Task: estimate the PET-OMAD-S+D3(BJ) (machine-learned potential) result for a sheet of Hf2ZrSe6 (C2/m) (thickness 1 layer).
Answer: cleaving energy 0.73 J/m2

Task: estimate the DFT-LDA result for a sheet of Ga2TeSe (Pnma) (2-layer slab).
Answer: cleaving energy 0.13 J/m2

Task: estimate the rVV10 result for a sheet of Ca2CdI6 (C2/m) (2-layer slab).
Answer: cleaving energy 0.25 J/m2

Q: What does rVV10 give for a sheet of Sb2Te5 (C2/m) (3-layer slab)?
A: The cleaving energy is 0.42 J/m2.

Q: What does r2SCAN+D4 give for a sheet of CaPS3 (R-3) (4-layer slab)?
A: The cleaving energy is 0.20 J/m2.

Q: What does PET-OMat-S+D3(BJ) (machine-learned potential) give for a sheet of YHBrI (P6_3mc) (thickness 1 layer)?
A: The cleaving energy is 0.27 J/m2.

Task: estimate the rVV10 result for a sheet of FeCoTe4 (P2/m) (thickness 1 layer).
Answer: cleaving energy 0.65 J/m2

Q: What does HSE06+D3 give for a sheet of YInI6 (C2) (1 layer)?
A: The cleaving energy is 0.11 J/m2.

Task: estimate the r2SCAN+D3(BJ) result for a sheet of InGa5Te3Se3 (Cm) (2-layer slab).
Answer: cleaving energy 0.29 J/m2

Task: estimate the PET-OMAD-S+D3(BJ) (machine-learned potential) result for a sheet of Sc2Sb2Se3Te3 (Cm) (3-layer slab).
Answer: cleaving energy 0.84 J/m2

Task: estimate the HSE06+D3 result for a sheet of Sb2SSe2 (R3m) (3-layer slab).
Answer: cleaving energy 0.25 J/m2

Task: estimate the r2SCAN+D3(BJ) result for a sheet of Hf2TiSnS8 (C2/m) (2-layer slab).
Answer: cleaving energy 0.35 J/m2

Q: What does MACE-MPA-0+D3(BJ) (machine-learned potential) give for a sheet of LiZnCl3 (C2/m) (thickness 1 layer)?
A: The cleaving energy is 0.19 J/m2.

Task: estimate the optB88-vdW result for a sheet of Hf3TiSe8 (P2/m) (2-layer slab).
Answer: cleaving energy 0.39 J/m2

Task: estimate the r2SCAN+D3(BJ) result for a sheet of ZrSnSe4 (Pmn21) (3 layers).
Answer: cleaving energy 0.33 J/m2

Q: What does rVV10 give for a sheet of MnSeTe (P3m1) (thickness 1 layer)?
A: The cleaving energy is 0.49 J/m2.